Calculations on TiCo in Pm-3m (-3.6% uniaxial strain along [111], other dimensions held) with PBEsol yield a density of states within about 0.2 eV of the Fermi level of 1.194 states/eV per atom, a mean Fermi velocity of 3.289 10⁵ m/s, a spin polarisation near the Fermi level of 3.40 %, a magnetocrystalline anisotropy (positive for an easy axis) of 0.001 meV/atom, a magnetocrystalline anisotropy per volume (positive for an easy axis) of 0.016 MJ/m³ and an orbital moment of the most magnetic element of 0.021 μB.
With TM, we obtain for MgNi2B2 in I4/mmm a density of states within about 0.2 eV of the Fermi level of 0.539 states/eV per atom.
With HSE06, we obtain for SrNiRuGe₂ in I-4m2 a density of states within about 0.2 eV of the Fermi level of 0.216 states/eV per atom.
Calculations on ZnNi₅ in P6/mmm with PBEsol yield a density of states within about 0.2 eV of the Fermi level of 1.358 states/eV per atom, a spin polarisation near the Fermi level of -16.72 %, a largest spin moment on one atom of 0.282 μB and an energy relative to the Cmmm structure of 256.8 meV/atom.
Calculations on BaCu4As2 in R-3m (+1.6% biaxial strain in the (0001) plane) with LDA yield a density of states within about 0.2 eV of the Fermi level of 0.211 states/eV per atom.
Calculations on Zr₂AlB in R-3m with TASK yield a density of states within about 0.2 eV of the Fermi level of 0.484 states/eV per atom and a mean Fermi velocity of 4.560 10⁵ m/s.
With PBEsol, we obtain for Ti₂Ni₂Au in P4/mbm a density of states within about 0.2 eV of the Fermi level of 0.634 states/eV per atom.
With r2SCAN+rVV10, we obtain for MnB₄ in Pnnm (+2.25% uniaxial strain along [100], other dimensions held) a density of states within about 0.2 eV of the Fermi level of 0.118 states/eV per atom, a spin polarisation near the Fermi level of -20.41 % and a largest spin moment on one atom of 0.707 μB.
With AM05, we obtain for Pd4PtSe in C2/m a density of states within about 0.2 eV of the Fermi level of 0.746 states/eV per atom.
With LDA, we obtain for TiCu₂ in Cmcm a density of states within about 0.2 eV of the Fermi level of 1.010 states/eV per atom, a spin polarisation near the Fermi level of 11.40 % and a largest spin moment on one atom of 0.560 μB.
With HSE12s, we obtain for Mn5Fe in Cmmm a density of states within about 0.2 eV of the Fermi level of 0.347 states/eV per atom, a spin polarisation near the Fermi level of -25.67 % and a largest spin moment on one atom of 4.504 μB.
Calculations on Ru₃Co₂Al₅ in P2/m with r2SCAN yield a density of states within about 0.2 eV of the Fermi level of 0.613 states/eV per atom.